Calculated properties

r²SCAN on HSE06 geometries gives a defect pair of phosphorus substituting for silicon and a carbon antisite on the silicon site in 4H-silicon carbide (4H polytype, charge 0, spin 1/2, on the quasi-cubic site of Si and the quasi-cubic site of Si, about C1 symmetry, nucleus: P with 4 C at 1.71 to 1.84 Å, part of the defect, 3.53 Å from the atom with the most spin) (remark: this charge is never the stable one) a local spin population from Voronoi analysis of 0.005 electrons. HSE06 predicts that a defect pair of sulfur substituting for oxygen and niobium substituting for hafnium in monoclinic hafnium oxide in P21/c, monoclinic (charge -1, spin 1, on the O site with 3 Hf at a mean 2.08 Å, about C1 symmetry, nucleus: Hf with 7 O at 2.05 to 2.26 Å, 3.31 Å from the atom with the most spin) has a local spin population from Voronoi analysis of 0.009 electrons and an atomic d spin population ρ_d (PAW sphere) of 0.008 electrons. PBEsol on HSE06 geometries predicts that a defect pair of lanthanum substituting for zirconium and lanthanum substituting for hafnium in ordered Hf0.5Zr0.5O2 in Pc, monoclinic (polar orthorhombic phase, Hf and Zr in alternate (001) planes, charge -1, spin 1/2, about C1 symmetry, nucleus: La with 8 O at 2.21 to 3.02 Å, part of the defect, 4.71 Å from the atom with the most spin) (remark: this charge is never the stable one; the defect's images may have set the spin's place) has a local spin population from Voronoi analysis of 0.011 electrons. r²SCAN on HSE06 geometries predicts that Hf on Zr's site next to Ti on Zr's site in monoclinic ZrO2 in P21/c (charge -1, spin 1/2, about C1 symmetry, nucleus: Hf with 7 O at 2.07 to 2.26 Å, part of the defect, 3.43 Å from the atom with the most spin) has a local spin population from Voronoi analysis of 0.000 electrons. PBEsol on HSE06 geometries gives a defect pair of an interstitial lithium atom and a monovacancy in diamond cubic silicon in Fd-3m, cubic (charge +1, spin 1, about C3v symmetry, nucleus: Si with 3 Si at 2.32 to 2.35 Å and 1 Li at 2.48 Å, with the most spin, mean of 3 alike) a local spin population from Voronoi analysis of 0.252 electrons.